ordered BeSnAs1.5P0.5 (C2), positive charge carriers (holes) by r2SCAN with spin–orbit coupling (remark: The undoped crystal's own electrons and holes change the coefficient by 10 μV/K or more up to 10¹⁸ per cm³ at 900 K, and the second set's often at heavier doping and lower temperature too. Those values hang on the gap, and on giving electrons and holes the same relaxation time. r2SCAN usually makes a gap too narrow. HSE06 gives these bands a gap of 1.26 eV) → maximum PF/τ at 300 K 7.3 ×10¹⁰ W/(m K² s), maximum PF/τ at 600 K 27 ×10¹⁰ W/(m K² s), maximum PF/τ at 900 K 55 ×10¹⁰ W/(m K² s)